DFT results

Task: estimate the GGA-PBE result for MgZn3S2Se2 (P3m1) (-0.75% uniaxial strain along [0001]).
Answer: average Poisson strain 0.193 %

Task: estimate the GGA-PBE result for BaSrScNbO$_6$ (P4/nmm) (-1.2% uniaxial strain along [110]).
Answer: average Poisson strain 0.274 %

Q: What does GGA-PBEsol give for Ga$_7$N$_4$P$_3$ (R3m) (+3% uniaxial strain along [0001])?
A: The average Poisson strain is -0.692 %.

Task: estimate the r²SCAN result for Y$_3$InN$_4$ (R$\bar{3}$m) (-0.8% uniaxial strain along [0001]).
Answer: average Poisson strain 0.168 %

Task: estimate the r²SCAN result for PbZnSnSe$_4$ (I$\bar{4}$) (-2% uniaxial strain along [001]).
Answer: average Poisson strain 0.512 %

Q: What does GGA-PBEsol give for CdSnSb2 (R3m) (+0.75% uniaxial strain along [1-100])?
A: The average Poisson strain is -0.292 %.

Task: estimate the GGA-PBEsol result for RuCo$_2$Si$_6$ (P$\bar{3}$m1) (+3% uniaxial strain along [0001]).
Answer: average Poisson strain -1.112 %

Q: What does GGA-PBE give for CSi$_3$ (P3m1) (+1% uniaxial strain along [0001])?
A: The average Poisson strain is -0.279 %.

Q: What does GGA-PBE give for ZrTi$_3$O$_8$ (P$\bar{4}$m2) (-3% uniaxial strain along [001])?
A: The average Poisson strain is 0.908 %.

Task: estimate the GGA-PBE result for BiRuO$_3$ (R3c) (-1.5% uniaxial strain along [0001]).
Answer: average Poisson strain 0.336 %

Q: What does GGA-PBE give for Ti$_4$CN$_3$ (P4/mmm) (+2% uniaxial strain along [001])?
A: The average Poisson strain is -0.352 %.

Task: estimate the GGA-PBEsol result for MgCdTe2 (I-42d) (+3% uniaxial strain along [001]).
Answer: average Poisson strain -1.204 %

Q: What does GGA-PBE give for GeS$_2$ (germanium(IV) sulfide) (I$\bar{4}$2d) (+1% uniaxial strain along [110])?
A: The average Poisson strain is -0.216 %.

Task: estimate the GGA-PBE result for hcp rhodium metal (P6$_3$/mmc) (-0.5% uniaxial strain along [0001]).
Answer: average Poisson strain 0.160 %

Task: estimate the GGA-PBEsol result for 4H-SiC (P63mc) (-0.8% uniaxial strain along [0001]).
Answer: average Poisson strain 0.078 %

Q: What does GGA-PBEsol give for Ba$_2$ZrTiO$_6$ (P4/mmm) (+0.5% uniaxial strain along [001])?
A: The average Poisson strain is -0.113 %.

Q: What does GGA-PBEsol give for NaLaTi2O6 (I-42m) (-1.5% uniaxial strain along [001])?
A: The average Poisson strain is 0.462 %.

Q: What does GGA-PBE give for ZrSiC2 (P3m1) (+3% uniaxial strain along [1-100])?
A: The average Poisson strain is -0.692 %.

Q: What does GGA-PBE give for MnPdCo$_2$ (P4mm) (-0.75% uniaxial strain along [001])?
A: The average Poisson strain is 0.364 %.

Task: estimate the GGA-PBEsol result for Sc3In2N5 (R-3m) (-2% uniaxial strain along [0001]).
Answer: average Poisson strain 0.429 %

Task: estimate the GGA-PBEsol result for In$_2$GaAlN$_4$ (P3m1) (-2.4% uniaxial strain along [0001]).
Answer: average Poisson strain 0.689 %

Q: What does GGA-PBE give for CuO (P42/mmc) (+1.5% uniaxial strain along [001])?
A: The average Poisson strain is -0.635 %.

Task: estimate the GGA-PBE result for tetragonal bilayer strontium ruthenate (-2.25% uniaxial strain along [110]).
Answer: average Poisson strain 0.701 %

Task: estimate the GGA-PBEsol result for KNa$_3$In$_2$Al$_2$ (P$\bar{4}$m2) (+0.5% uniaxial strain along [110]).
Answer: average Poisson strain -0.133 %

Q: What does GGA-PBE give for Mg3Cd2Zn3O8 (P3m1) (+1.5% uniaxial strain along [1-100])?
A: The average Poisson strain is -0.504 %.

Q: What does GGA-PBEsol give for Ge$_5$Si$_3$ (P3m1) (-2.4% uniaxial strain along [0001])?
A: The average Poisson strain is 0.454 %.

Task: estimate the GGA-PBEsol result for hexagonal lithium peroxide (+1% uniaxial strain along [11-20]).
Answer: average Poisson strain -0.184 %

Q: What does GGA-PBEsol give for RhCo$_4$Ni (P3m1) (+1.5% uniaxial strain along [1-100])?
A: The average Poisson strain is -0.404 %.

Task: estimate the PBE+D3(BJ) result for ZrGeTe (P4/nmm) (-2.4% uniaxial strain along [001]).
Answer: average Poisson strain 0.544 %

Task: estimate the GGA-PBE result for CoAg$_2$Cu$_5$ (P3m1) (-1.5% uniaxial strain along [1-100]).
Answer: average Poisson strain 0.523 %

Task: estimate the GGA-PBEsol result for Li$_2$ZrN$_2$ (lithium zirconium nitride) (P$\bar{3}$m1) (-1.5% uniaxial strain along [11-20]).
Answer: average Poisson strain 0.307 %

Task: estimate the PBE+D3(BJ) result for Al$_4$TeSe$_2$S (P3m1) (+1.6% uniaxial strain along [1-100]).
Answer: average Poisson strain -0.353 %